Computed values

Y₃TaPt₁₂ (P4/mmm) | r2SCAN | mass density: 17.24 g/cm³ | energy relative to competing phases: 2 meV per atom | cohesive energy per atom: 6.51 eV per atom | DOS at the Fermi level: 0.43 per eV per atom
SrCa(O₂)₂ (C2) | r2SCAN | mass density: 3.83 g/cm³ | energy relative to competing phases: 18 meV per atom | cohesive energy per atom: 4.65 eV per atom
TbPtAs (P63/mmc) | r2SCAN | mass density: 11.74 g/cm³ | energy relative to competing phases: -34 meV per atom | DOS at the Fermi level: 0.23 per eV per atom
Lu₇Ru₂S₂ (Imm2) | r2SCAN | mass density: 10.26 g/cm³ | energy relative to competing phases: 26 meV per atom | cohesive energy per atom: 5.42 eV per atom | DOS at the Fermi level: 0.51 per eV per atom
HT-clinoenstatite MgSiO₃ | r2SCAN | mass density: 3.10 g/cm³ | energy relative to competing phases: 7 meV per atom | cohesive energy per atom: 6.04 eV per atom [experiment: MgSiO3 (phase not stated): density 3.28 g/cm³]
DySiO (R3̄m) | vdW-DF3-opt2 | mass density: 6.71 g/cm³ | energy relative to competing phases: 2 meV per atom
beta′-AgZn (Pm3̄m) | r2SCAN | mass density: 9.27 g/cm³ | energy relative to competing phases: 19 meV per atom | cohesive energy per atom: 2.19 eV per atom | DOS at the Fermi level: 0.24 per eV per atom
Sc₄ZrO (C2/c) | r²SCAN+rVV10 | mass density: 4.04 g/cm³ | energy relative to competing phases: 28 meV per atom | cohesive energy per atom: 5.35 eV per atom | DOS at the Fermi level: 1.01 per eV per atom
NiCo8Rh15S32 (C2/m) | HSE06 | mass density: 5.33 g/cm³ | energy relative to competing phases: 13 meV per atom
Nb₃Te (P4/nmm) | rev-vdW-DF2 | mass density: 8.20 g/cm³ | energy relative to competing phases: 15 meV per atom | DOS at the Fermi level: 0.79 per eV per atom
Ba7PbRu16O48 (P-31m) | r2SCAN | mass density: 5.55 g/cm³ | energy relative to competing phases: 3 meV per atom | cohesive energy per atom: 5.13 eV per atom
BaSnS₃ (Pnma) | r²SCAN+rVV10 | mass density: 4.79 g/cm³ | energy relative to competing phases: -18 meV per atom | cohesive energy per atom: 4.36 eV per atom [experiment: BaSnS3 (monoclinic): density 4.14 g/cm³ (experimental)]